According to LDA, a (100) slab of LaBi<sub>3</sub> (~9 Å thick ({110} of the parent tetragonal lattice)) has an electronic DOS in a window of about ±0.2 eV centered on the Fermi energy of 0.647 states/eV per atom.
According to r²SCAN, Hf2MnRh in P4/mmm has an electronic DOS in a window of about ±0.2 eV centered on the Fermi energy of 0.223 states/eV per atom, a G<sub>H</sub> of 87.26 GPa, a polycrystalline Young's modulus (Hill) of 226.9 GPa, an elastic stiffness constant C<sub>11</sub> of 342.4 GPa, an elastic stiffness constant C<sub>12</sub> of 111.3 GPa and an elastic stiffness constant C<sub>13</sub> of 110.9 GPa.
According to HSEsol, tetragonal ScPt<sub>5</sub>Zn<sub>4</sub> in P4/mmm has an electronic DOS in a window of about ±0.2 eV centered on the Fermi energy of 0.244 states/eV per atom.
At the mTASK level, a (001) film of ScZrBi (about 8 Å thick (on the ordered crystal's own axes), with Hf for the outermost Sc) shows an electronic DOS in a window of about ±0.2 eV centered on the Fermi energy of 0.920 states/eV per atom.
According to HSE, tetragonal SrFe<sub>2</sub>P<sub>2</sub>(101) surface in I4/mmm (3.6 Å thick layer) has an electronic DOS in a window of about ±0.2 eV centered on the Fermi energy of 0.178 states/eV per atom, a spin polarisation in the vicinity of the Fermi level of 46.25 % and a largest on-site spin moment of 2.622 Bohr magnetons.
According to r²SCAN+SOC, a sheet of ZrTiSe2Te2 in P2/m (1 layer) has an electronic DOS in a window of about ±0.2 eV centered on the Fermi energy of 0.240 states/eV per atom.
At the LDA level, a (001) film of Pt5Ni4 (about 8 Å thick ({210} on the underlying cubic axes)) shows an electronic DOS in a window of about ±0.2 eV centered on the Fermi energy of 1.824 states/eV per atom, a spin polarisation in the vicinity of the Fermi level of -37.27 % and a largest on-site spin moment of 0.658 Bohr magnetons.
At the MS-PBEl level, a nanosheet of orthorhombic TaWS<sub>4</sub> in Pmmn (3 monolayers) shows an electronic DOS in a window of about ±0.2 eV centered on the Fermi energy of 0.380 states/eV per atom.
At the vdW-DF3-opt2 level, orthorhombic Sc<sub>3</sub>Ir<sub>2</sub>Cu(100) surface in Cmmm (9.1 Å thick layer) shows an electronic DOS in a window of about ±0.2 eV centered on the Fermi energy of 0.585 states/eV per atom.
According to r²SCAN+SOC, tetragonal Ti<sub>2</sub>PdSi<sub>2</sub> in P4/mbm has an electronic DOS in a window of about ±0.2 eV centered on the Fermi energy of 0.484 states/eV per atom.
At the r²SCAN+SOC level, tetragonal VIr<sub>2</sub>Zn(110) surface in P4/mmm (7.9 Å thick layer) shows an electronic DOS in a window of about ±0.2 eV centered on the Fermi energy of 0.753 states/eV per atom.
At the r²SCAN level, a (100) slab of IrCuZnGa (ca. 10 Å thick, outermost copper exchanged for silver) (remark: doubtful) shows an electronic DOS in a window of about ±0.2 eV centered on the Fermi energy of 0.375 states/eV per atom.